4H-silicon carbide (space group P6<sub>3</sub>mc), nearest-neighbor Si<sub>C</sub>–As<sub>Si</sub> pair, 4H polytype, charge 0, spin 1/2, on the hexagonal site of C and the quasi-cubic site of Si, about Cs symmetry, nucleus: Si with 4 C at 1.86 to 1.89 Å, 2.81 Å from the atom with the most spin, mean of 2 alike | HSE06 (remark: this charge is never the stable one; the isotropic part lacks core polarization) | isotropic HFCC of ²⁹Si: -15.6 MHz | axial component b of the ²⁹Si hyperfine tensor (A∥ = a + 2b): -0.67 MHz